Calculated properties

With r2SCAN+rVV10, we obtain for the F<sub>2</sub>/β-Si<sub>3</sub>N<sub>4</sub>(0001) adsorption system with site densities of 6.0 per nm² for OH and 6.0 per nm² for NH (intact molecule, surface coverage 0.67 nm^-2) (remark: the surface is metastable, as it has a lower form; at best metastable, as a reacted form is lower in r2SCAN+rVV10) a shortest non-bonded adsorbate F to surface O distance of 2.42 angstrom and a largest change in F-F bond length on adsorption of 0.025 angstrom.
Calculations on F2 adsorbed on hydroxylated monoclinic HfO2(-111), with 2.3 terminal OH, 2.3 bridging OH and 2.3 H2O per nm² (coverage 0.76 per nm², intact) with r2SCAN+rVV10 (remark: at best metastable, as a reacted form is lower in r2SCAN+rVV10) yield a shortest non-bonded adsorbate F to surface O distance of 2.12 angstrom and a largest change in F-F bond length on adsorption of 0.121 angstrom.
Calculations on adsorbed CF<sub>4</sub> on amorphous SiO<sub>2</sub> at an OH coverage of 4.1 groups per nm² (intact molecule, surface coverage 0.69 nm^-2) with r2SCAN+rVV10 (remark: one small patch, and a learned potential made the glass; the surface is metastable, as it has a lower form) yield a shortest non-bonded adsorbate F to surface O distance of 2.97 angstrom and a largest change in C–F bond distance upon adsorption of 0.010 angstrom.